Ga₃SeP₂ (No. 71)
functional: DFT (r2SCAN)
remark: without LO-TO splitting
top zone-centre optical mode: 258 cm-1

HfAu4Zn3 (P4/mmm)
functional: PET-OMAD-S (machine-learned potential)
remark: without LO-TO splitting
top zone-centre optical mode: 164 cm-1

HfNi2Cu (I4/mmm)
functional: DFT (PBEsol)
remark: without LO-TO splitting
top zone-centre optical mode: 218 cm-1

CsKSeF₆ (No. 149)
functional: DFT (r2SCAN)
remark: without LO-TO splitting
top zone-centre optical mode: 523 cm-1